Simulation summary

gas-phase reaction SiBr2(CH3)2 → SiBr(CH3)2 + Br
functional: a collision-limit estimate on ωB97M-V//PBE0-D3(BJ) with Lindemann falloff
remark: not checked against measurements
log10 of the upper-bound first-order rate constant (s⁻¹) at 300 °C under 100 Pa of N2: -19.4